Computed values

Calculations on Si at the Σ9 (221)[11̄0] symmetric tilt grain boundary in bcc W (1.11 solute atoms per nm²) with r2SCAN (remark: this method missed its lab check) yield a segregation energy from its most stable site in bulk W (negative if bound) (most stable site) of -2.10 eV.